| crystal | system | theory | remark | bond dissociation energy at 0 K [eV] |
|---|---|---|---|---|
| gas-phase dissociation S(NHMe)(NEtMe) → S(NHMe) + NEtMe | - | r2SCAN-D4//ωB97X-D3(BJ) | not checked against measurements | 1.83 |
| loss of PH3 from TiF4(PH3) to give TiF4 in the gas phase | - | CCSD(T)//ωB97X-D3(BJ) | not checked against measurements; some of this molecule's thresholds have a large triples correction | 0.23 |
| the gas-phase dissociation Mn(SiH3)(CO)5 → Mn(SiH3)(CO)4 + CO | - | PBE0-D3(BJ)//ωB97X-D3(BJ) | not checked against measurements | 1.96 |
| the gas-phase dissociation La(NMe2)2(OH) → La(NMe2)(OH) + NMe2 | - | PBE0-D3(BJ)//ωB97X-D3(BJ) | not checked against measurements | 3.20 |
| gas-phase dissociation As(NH2)(NHtBu)2 → As(NHtBu)2 + NH2 | - | B2GP-PLYP-D3(BJ)//ωB97X-D3(BJ) | not checked against measurements | 2.90 |
| gas-phase dissociation PtCl2(tmeda) → PtCl(tmeda) + Cl | tmeda: tetramethylethylenediamine | B2GP-PLYP-D3(BJ)//ωB97X-D3(BJ) | not checked against measurements | 4.06 |
| loss of C6H6 from Cr(C6H6)(CO)2 to give Cr(CO)2 in the gas phase | - | ωB97M-V//ωB97X-D3(BJ) | not checked against measurements; a ground state's spin is unsure; spin-contaminated | 2.08 |
| the gas-phase dissociation Mn(OH)(acac) → Mn(acac) + OH | acac: acetylacetonato | ωB97M-V//ωB97X-D3(BJ) | not checked against measurements | 4.44 |